First-principles data

- monoclinic Na₂IrO₃ (C2/m, #12), (11-2) surface: r2SCAN surface formation energy 1.09 J/m^2
- Zr3CP (Cmcm): r2SCAN bulk modulus K 165 GPa
- B2 ScCu, (221) surface: r2SCAN surface formation energy 1.53 J/m^2
- Zr4Ir2N (Fd-3m): r2SCAN formation energy from the elements -1.20 eV atom⁻¹
- tetragonal Tl₂ZnGeTe₄ (I-42m, #121), (110) surface: band alignment in G0W0 (on r2SCAN's bands) (remark: about 1.0 eV more on a face of like energy) G₀W₀ ionisation potential (IP) 4.94 eV, EA (G0W0, most stable surface) 4.02 eV
- orthorhombic LiSrBS₃ (Pnma, #62): HSE06 calculated electronic band gap 3.42 eV
- MgZn4S5 (I-4): DD-RSH-CAM with spin-orbit coupling calculated electronic band gap 4.38 eV
- monoclinic KNa₃Ga₄Se₆ (C2/m, #12), (131) surface: r2SCAN+rVV10 surface formation energy 0.45 J/m^2
- cubic Ba₂YPaO₆ (Fm-3m, #225): r2SCAN volume 17.0 Å3/atom
- monazite-type LaAsO4 (P21/c): evGW0 from r2SCAN minimum vertical QP gap in eigenvalue-only self-consistent GW with fixed W (evGW0) 7.89 eV
- Sr2Sb2O7 (Imma): r2SCAN crystal density 5.87 g/cm³, energy above the convex hull of competing phases -52 meV per atom, energy of cohesion 4.93 eV atom⁻¹
- triclinic Co₁₃Ir₂ (P-1, #2), double counting: fixed, kelvin: 600: r2SCAN+DMFT at 600 K with a fixed double counting, paramagnetic band gap of the paramagnetic state from DMFT 0.0 eV, DMFT long-time local moment along one axis in the paramagnetic state, maximum over sites 0.59 Bohr magnetons, largest instantaneous local magnetic moment along one axis from DMFT 1.57 Bohr magnetons